MoSi<sub>2</sub>(10-11) surface reaction MoO(OH)Cl<sub>2</sub>* → MoO<sub>2</sub>Cl<sub>2</sub>* + H* (hexagonal crystal structure, Si-terminated slab)
functional: r²SCAN+rVV10//rev-vdW-DF2
remark: the same calculation in rev-vdW-DF2 missed its lab check
activation barrier from the adsorbed reactant: 0.66 eV

gas-phase reaction GeMe3(NHiPr) → GeMe3(NH2) + propene
functional: transition-state theory on r²SCAN-D4//PBE0-D3(BJ)
remark: not checked against measurements
log10 of the high-pressure rate constant in s⁻¹ (200 °C): -15.5
log10 of the high-pressure rate constant in s⁻¹ (300 °C): -10.5
log10 of the high-pressure rate constant in s⁻¹ (400 °C): -7.0